Computed values

CCSD(T)//ωB97X-D3(BJ) run on gas-phase ion-pair formation e⁻ + Hdmamp → (CH3)2NCHC(CH3)2OH⁺ + H⁻ + e⁻, parent molecule: 1-dimethylamino-2-methyl-2-propanol (remark: not checked against measurements) finished: thermochemical threshold energy at 0 K = 8.35 eV